Simulation summary

ε-InSe [#187], tin substitutional on selenium (SnSe) (site 1 of 2), 1/16 substitution / rVV10 (remark: doubtful) / energy of substitution: 2.3 eV
Sn<sub>2</sub>Ge<sub>9</sub>Si [#156], antimony substitutional on tin (SbSn) (site 1 of 2), 1/8 substitution / MACE-MPA-0 (machine-learned potential) / energy of substitution: 0.3 eV